compound	space group	case	functional	mean tensile surface stress (τ11 + τ22)/2 [N/m]
Sr₃In₄Pb	Cmcm	(010) surface, terminated by 2 Sr, with 2 In beneath	DFT (r2SCAN)	0.8
TlTi₅Se₈	C2/m	(010) surface, TlTi₅Se₈-terminated, with TlTi₅Se₈ beneath	DFT (r2SCAN)	0.0
dizirconium silicide (Zr₂Si)	I4/mcm	(100) surface, terminated by half a layer of Si, with Zr beneath	DFT (r2SCAN)	2.0
Sc₃Se₄	C2/m	(100) surface, terminated by half a layer of Sc, with 2 Se beneath	DFT (r2SCAN)	-0.4
MgBeSe₂	I4̄2d	(110) surface, Se-terminated, with MgBe beneath	DFT (r2SCAN)	0.4
SrAu₂Al₂	P4/nmm	(100) surface, SrAu₂Al₂-terminated, with SrAu₂Al₂ beneath	DFT (r2SCAN)	0.9
Ca₂MgPt₂	Immm	(011) surface, terminated by half a layer of Mg, with Pt beneath	DFT (r2SCAN)	0.8
hexagonal MnPtGa	P6₃/mmc	(0001) surface, terminated by half a layer of Mn, with PtGa beneath	DFT (r2SCAN)	0.6
diamond cubic silicon	Fd3̄m	(111) surface, Si-terminated, with Si beneath	DFT (r2SCAN)	-0.7
Pd₃Te₂	Cmcm	(001) surface, terminated by half a layer of Te, with Pd beneath	DFT (r2SCAN)	0.8
ordered Hg₀.₄Cd₀.₆Se₀.₂S₀.₈	I4̄m2	(100) surface, Hg₂Cd₃SeS₄-terminated, with Hg₂Cd₃SeS₄ beneath	r2SCAN+rVV10	0.2
zirconium trisulfide (ZrS₃)	Cmcm	(130) surface, S-terminated, with S and ZrS beneath	r2SCAN+rVV10	0.4
TiRh₄Zn₂Al	P4/mmm	(101) surface, terminated by half a layer of Zn, with 2 Rh beneath	DFT (r2SCAN)	2.0
Sr₂PtIn₂	C2/m	(001) surface, In-terminated, with Sr beneath	DFT (r2SCAN)	0.0
CaF2-type platinum dialuminide	-	(110) surface, terminated by half a layer of PtAl₂, with PtAl₂ beneath	DFT (r2SCAN)	-0.5
Cs₂Li₃GaO₄	Ibam	(001) surface, terminated by half a layer of Cs, with 2 O beneath	DFT (r2SCAN)	0.8
PuRh₂	Fd3̄m	(110) surface, terminated by half a layer of PuRh, with Rh, PuRh, Rh, PuRh, Rh, PuRh and Rh beneath	DFT (r2SCAN)	3.1
delafossite palladium cobaltate	R3̄m	(101̄1) surface, terminated by half a layer of Pd, with O beneath	r2SCAN+U	1.5
Sr₅Pd₂In	I4/mcm	(101) surface, terminated by half a layer of Sr, with Sr and Pd beneath	DFT (r2SCAN)	0.4
TiMoCu	P4/nmm	(100) surface, TiMoCu-terminated, with TiMoCu beneath	DFT (r2SCAN)	2.3
AlV₂O₄	I4₁/amd	(001) surface, terminated by half a layer of V₂O₄, with Al beneath	DFT (r2SCAN)	-0.4
fcc lanthanum	-	(110) surface, terminated by half a layer of La, with La beneath	DFT (r2SCAN)	1.0
Y5Rh2O12	C2/m	(100) surface, ending in 2 Y over 2 O	DFT (r2SCAN)	-0.3
BiMnO3	C2/c	(111) surface, ending in O (out of BiO) over half a plane of O, Bi (out of BiO) and Bi	DFT (r2SCAN)	1.7